Simulation summary

Ca1 In12 La3 [P4/mmm]
functional: SOGGA
near-Fermi-level density of states (DOS, window half-width ≈ 0.4 eV): 0.517 states/eV per atom